DFT results

ωB97M-V//ωB97X-D3(BJ) run on gaseous YMe2(OH), name: hydroxodimethylyttrium finished: contribution of carbon 2p atomic orbitals to the molecular orbital that loses an electron on vertical ionization = 77 %, contribution of yttrium 4d atomic orbitals to the molecular orbital that loses an electron on vertical ionization = 6 %, contribution of carbon 2s atomic orbitals to the molecular orbital that loses an electron on vertical ionization = 6 %, RMS radius of the orbital vacated by vertical ionization = 2.1 Å
ωB97M-V//r2SCAN+rVV10 run on amorphous SiO₂ with 4.1×10¹⁴ F atoms/cm², reaction Si* + F* + HCl(g) → SiCl* + HF(g) at a top Si atom (originally bonded to 3 O and 1 F), surface unit cell of 1.45 nm² (remark: not checked against measurements; one patch of a glass that a learned potential made) finished: ligand-uptake reaction energy = 0.54 eV
r2SCAN run on wurtzite Al₀.₇₅Sc₀.₂₅N with zirconium substituted on 6.25% of cation sites and a compensating cation-vacancy concentration of 2.08% of cation sites, (0001)-oriented film at +2% biaxial strain, single Al₃₂Sc₁₂Zr₃N₄₈ special quasirandom structure (remark: the same calculation in r2SCAN+rVV10 missed its lab check; functionals disagree widely) finished: k_t² = 27.3 %
LDA run on boron-doped wurtzite GaN (8.33% of cation sites), (0001) film, equibiaxial strain +3%, one SQS realization (Ga₄₄B₄N₄₈), lowest unconstrained path found for polarization switching in 48 f.u. (remark: not checked against measurements) finished: energy barrier for polarization reversal = 99.9 meV per formula unit
rev-vdW-DF2//r2SCAN+rVV10 run on unpassivated, adsorbate-free Ge(001) surface, 2×1, reaction 2 P (top layer) → P2(g) + a dimer vacancy (desorption of a group V dimer) at the two atoms of one dimer (bare P and bare P), surface cell area 2.56 nm² (remark: not checked against measurements; no saddle was found) finished: Ea = 3.42 eV
HSE06 on r2SCAN geometries run on InGaZnO₄ (amorphous, low density, 5.24 g/cm³), O atom (bonded to 1 In, 1 Ga and 1 Zn at 1.80 to 2.17 Å) (the lower in coupling of 2 such), melt-quench model no. 6, without defects (remark: such values missed their lab check; a learned potential made the glass; the sign means little, as η is near 1) finished: ¹⁷O quadrupolar coupling constant C_Q = 4.43 MHz
ωB97M-V/SMD//B3LYP-D4 run on the aqueous cleavage of the Si-C bond of Si(CH3)3-CH3 (a cluster model of a low-k organosilicate) by water, 3 further explicit waters, in pure water, dissociative path (remark: this method missed its lab check) finished: free energy of the pre-reaction complex with respect to the isolated reactants at 25 °C = 21.8 kJ/mol, Gibbs energy of the first transition state relative to the separated reactants (Si-C breaks and H transfer, 25 °C) = 216.9 kJ/mol, free energy of the bond-cleaved intermediate (no replacement group bound) with respect to the isolated reactants at 25 °C = 207.6 kJ/mol, relative Gibbs energy of the post-reaction complex (25 °C, separated reactants as zero) = -75.3 kJ/mol
CCSD(T)//ωB97X-D3(BJ) run on TaF₂Cl₂⁻ formation by electron attachment to gas-phase TaF₂Cl₃ with loss of a neutral chlorine atom (remark: not checked against measurements) finished: thermochemical threshold Eth(0 K) = 1.90 eV
r2SCAN run on amorphous In-Zn-O with In:Zn = 1:3, Zn atom (bonded to 4 O; 3.96 Å from the defect) at an O vacancy holding one H (charge +1; as H on metal; the missing O was bonded to 1 In and 3 Zn; nearest metals Zn at 2.0 Å, Zn at 2.0 Å, In at 2.4 Å, Zn at 2.4 Å and Zn at 3.2 Å) (remark: such values missed their lab check; a learned potential made the glass) finished: QCC C_Q for Zn-67 = 21.4 MHz, electric-field-gradient (EFG) asymmetry η = 0.83
rev-vdW-DF2 run on bare Cu(111), ordered monolayer of the thiol C8H18S (R-SH → RS* + ½ H2, R = octyl), 4.55 molecules per nm², 1 per cell (remark: not checked against measurements) finished: φ (uncoated substrate) = 5.07 eV
B2GP-PLYP-D3(BJ)//ωB97X-D3(BJ) run on neutral loss of OH on electron ionization of gaseous Ta(OH)₄ (products: Ta(OH)₃⁺ + OH + 2 e⁻) (remark: not checked against measurements) finished: thermochemical threshold Eth(0 K) = 10.66 eV
r2SCAN+rVV10 run on the 180° domain wall on (21-30) in wurtzite ZnO, an IDB* with a kink every 2½ cells, whose step moves those kinks, at -3% biaxial strain across the polar axis finished: avg. Zn bond length, mid-domain = 1.948 Å, avg. Zn bond length, DW region = 1.943 Å, Zn mean bond length (moving domain wall, transition state) = 1.941 Å
rev-vdW-DF2 run on dissociation of adsorbed SiF into adsorbed F and adsorbed Si on the Si-terminated NbSi₂(10-12) surface (remark: this method missed its lab check; the surface itself rearranges) finished: intrinsic activation energy of the surface step, from the adsorbed reactant = 1.26 eV
PBEsol + Landauer transport run on the Σ33 (554)[1-10] symmetric tilt grain boundary in fcc Al (remark: the same calculation in r2SCAN missed its lab check) finished: resistance-area product = 0.261 fΩ m², average reflection probability R = 27.7 %, Landauer conductance per unit area = 1.062 ×10¹⁵ S/m²
HSE06 run on α-Al2O3 (space group R-3c), N on O's site next to N on O's site, charge -1, spin 1/2, about C1 symmetry, nucleus: Al with 5 O at 1.87 to 2.01 Å and 1 N at 1.98 Å, 1.98 Å from the atom with the most spin (remark: the isotropic part lacks core polarization) finished: isotropic ²⁷Al HFCC = 3.51 MHz, ²⁷Al dipolar hyperfine coupling b (A∥ = a_iso + 2b) = 2.55 MHz
B2GP-PLYP-D3(BJ)//ωB97X-D3(BJ) run on gaseous RuH(CO), name: carbonylhydridoruthenium (remark: not checked against measurements; a ground state's spin is unsure; spin-contaminated) finished: adiabatic electron affinity = 1.04 eV, vertical detachment energy of the anion = 2.00 eV